DFT results

HfMoO4 (space group Cmmm) / DFT (PBEsol) / formation energy -2.68 eV atom⁻¹
InAl2BN4 (space group P3m1) / DFT (LDA) / formation energy -0.95 eV atom⁻¹
chalcopyrite LiInTe2 (space group I-42d) / PBE+D3(BJ) (remark: doubtful: it includes the strain energy of another functional's geometry) / formation energy -0.67 eV atom⁻¹
Ga6Al2PAs7 (space group P3m1) / DFT (r2SCAN) (remark: doubtful: it includes the strain energy of another functional's geometry) / formation energy -0.49 eV atom⁻¹
Y2TaPO8 (space group Cm) / DFT (r2SCAN) (remark: doubtful: it includes the strain energy of another functional's geometry) / formation energy -3.11 eV atom⁻¹
CaZnSeTe (space group R3m) / DFT (PBEsol) / formation energy -1.00 eV atom⁻¹
ScInN2 (space group P-3m1) / revTPSS (remark: doubtful: it includes the strain energy of another functional's geometry) / formation energy -0.89 eV atom⁻¹
SrCaTi2O6 (space group P4/mmm) / PW91 / formation energy -3.31 eV atom⁻¹
Ca3BiPO8 (space group R3m) / DFT (PBEsol) / formation energy -2.29 eV atom⁻¹
BaSrCuO3 (space group Imm2) / DFT (PBE) (remark: doubtful: it includes the strain energy of another functional's geometry) / formation energy -1.95 eV atom⁻¹
Ti6CN5 (space group C2/m) / PET-OMAD-S (machine-learned potential) / formation energy -1.82 eV atom⁻¹
Al4TeSeS2 (space group Fmm2) / DFT (PBEsol) / formation energy -0.43 eV atom⁻¹
LiAgIn2 (space group F-43m) / PET-MAD-S 1.6 (machine-learned potential) / formation energy -0.16 eV atom⁻¹
KSnP (space group P63mc) / DFT (PBEsol) / formation energy -0.37 eV atom⁻¹
Zr2CN (space group R-3m) / WC (remark: doubtful: it includes the strain energy of another functional's geometry) / formation energy -1.49 eV atom⁻¹
NbMoReWS8 (space group Pmm2) / r²SCAN+rVV10 (remark: doubtful: it includes the strain energy of another functional's geometry) / formation energy -0.95 eV atom⁻¹
WMoS2Se2, 2D form / DFT (PBE) / formation energy -0.75 eV atom⁻¹
MnIrGa2 (space group P4/mmm) / DFT (PBE) (remark: doubtful: it includes the strain energy of another functional's geometry) / formation energy -0.21 eV atom⁻¹
CuAu-ordered Ga2PAs (space group P-4m2) / AM05 / formation energy -0.36 eV atom⁻¹
SbB5P6 (space group Amm2) / rev-vdW-DF2 / formation energy 0.42 eV atom⁻¹
Ga4PBi2Sb (space group I-42m) / PET-OMAD-S (machine-learned potential) / formation energy -0.06 eV atom⁻¹
SrMgCuBi2 (space group P3m1) / MACE-MPA-0 (machine-learned potential) / formation energy -0.33 eV atom⁻¹
K2CuSb (space group Cmcm) / DFT (PBE) / formation energy -0.33 eV atom⁻¹
LaBiAl2O6 (space group P42/mcm) / DFT (PBEsol) / formation energy -2.82 eV atom⁻¹
CoCu3 (space group R-3m) / DFT (PBE) / formation energy 0.08 eV atom⁻¹
rock salt ZrN (space group Fm-3m) / DFT (PBEsol) / formation energy -1.97 eV atom⁻¹; vs observed: formation enthalpy -365.3 kJ/mol (298.15 K)
HfRuSi (space group F-43m) / DFT (PBE) (remark: doubtful: it includes the strain energy of another functional's geometry) / formation energy -0.38 eV atom⁻¹
SiZr3O8 (space group Pmm2) / SevenNet-l3i5 (machine-learned potential) / formation energy -2.95 eV atom⁻¹
TaNb2P3 (space group Immm) / DFT (PBEsol) / formation energy -0.64 eV atom⁻¹
KBiNb2O6 (space group Amm2) / DFT (PBE) (remark: doubtful: it includes the strain energy of another functional's geometry) / formation energy -2.06 eV atom⁻¹
CoPdCu (space group P-3m1) / DFT (PBEsol) / formation energy 0.10 eV atom⁻¹
CsZrCl3 (space group P63/mmc) / PET-OMat-S (machine-learned potential) / formation energy -1.87 eV atom⁻¹